First-principles data

[PBEsol] MgLaRhGe2 (space group I-4m2, No. 119), (100) face, film thickness 12.5 Å: density of states N(E) averaged over approximately E_F ± 0.2 eV = 0.603 states/eV per atom
[HSE12s] Cs6AlSb3 (space group P21/m): theoretical smallest direct gap = 1.163 eV